DFT results

CuCrO$_2$(1$\bar{1}$02) on an AgAlO$_2$(10$\bar{1}$0) substrate | r2SCAN+rVV10 with HSE06 band edges | VBM of CuCrO$_2$ relative to AgAlO$_2$ 1.22 eV | CBM of CuCrO$_2$ relative to AgAlO$_2$ 1.61 eV
In$_2$Si$_2$O$_7$(010) with a PtO$_2$(110) overlayer | r2SCAN+rVV10 | ideal work of separation (W$_{sep}$) 1.07 J/m2 | shortest interatomic distance across the interface 1.96 Å | interface dipole potential step ΔV 1.71 eV
amorphous Zr$_{0.6}$La$_{0.4}$O$_{1.8}$/4H-SiC | DFT (r2SCAN) (remark: a learned potential made the glass) | gate insulator density ρ$_{ins}$ 5.689 g/cm³ | gate dielectric optical permittivity ε$_{opt}$ 4.387
SiO$_2$(100) [P4$_1$2$_1$2] with a PtSb(10$\bar{1}$0) overlayer | r2SCAN+rVV10 | shortest interatomic distance across the interface 1.98 Å
crystalline Mo3Ir on amorphous Al2O3 with 7 O/nm² between them | r2SCAN with HSE06 band edges (remark: a learned potential made the glass; doubtful) | p-type Schottky barrier 3.293 eV
NbGe$_2$/ZnS(110) metal-semiconductor junction | DFT (r2SCAN) | interface energy E$_{int}$ 1.02 J/m2
GeSe monolayer/VS$_2$ | r2SCAN+rVV10 with HSE06 band edges (remark: this method failed a lab check: a barrier's change between two contacts, against spectra) | n-type Schottky barrier 1.747 eV | p-type Schottky barrier 0.123 eV
Lu$_2$Ti$_2$O$_7$(100) with a Ba$_2$ZnBi$_2$(010) overlayer | r2SCAN+rVV10 | ideal work of separation (W$_{sep}$) 1.04 J/m2 | shortest interatomic distance across the interface 2.42 Å | interface dipole potential step ΔV -0.49 eV
ZnO(10$\bar{1}$0) with a Ni$_3$Ge(100) overlayer | r2SCAN+rVV10 | shortest interatomic distance across the interface 1.90 Å | interface dipole potential step ΔV 0.21 eV
interface of β-Al$_{0.25}$In$_{0.25}$Ga$_{1.5}$O$_3$ with β-AlGaO$_3$, (010) orientation, at the in-plane lattice constant of β-Ga$_2$O$_3$ | a dielectric-dependent hybrid + SOC (remark: this method failed a lab check: barrier for holes) | VBM of β-Al$_{0.25}$In$_{0.25}$Ga$_{1.5}$O$_3$ relative to β-AlGaO$_3$ -0.003 eV
amorphous HfO$_2$ with a crystalline Al$_3$Re overlayer, with 4.5 interfacial O atoms per nm² | r2SCAN with HSE06 band edges (remark: a learned potential made the glass; doubtful) | p-type Schottky barrier 4.296 eV
amorphous Dy$_2$Sr$_2$O$_5$/GaN | dielectric-dependent PBE0 (remark: a learned potential made the glass; 4f levels left out) | calculated insulator bandgap E$_g$ 4.893 eV
Sn(100) on HfSiO4(100) (zircon structure) | r2SCAN+rVV10 with HSE06 band edges | n-type Schottky barrier 2.64 eV
monolayer In2Se3-tet stacked on monolayer GaGeTe | r2SCAN+rVV10 with HSE06 band edges (remark: this method failed a lab check: barrier for holes) | VBM of GaGeTe relative to In$_2$Se$_3$-tet 0.103 eV
amorphous In$_{0.7}$Ti$_{0.3}$O$_{1.65}$/GaN | dielectric-dependent PBE0 (remark: a learned potential made the glass) | calculated insulator bandgap E$_g$ 3.632 eV
ZrAg/H-terminated diamond(100) metal-semiconductor junction | r2SCAN with HSE06 band edges (remark: this method failed its lab check) | n-type Schottky barrier 4.84 eV | p-type Schottky barrier 0.45 eV